crystal; space group; functional; relative energy of the ZrBeSi-type form [meV per atom]
RhScSe; No. 216; r²SCAN; 152
half-Heusler ScNiBi; F-43m; r²SCAN; 310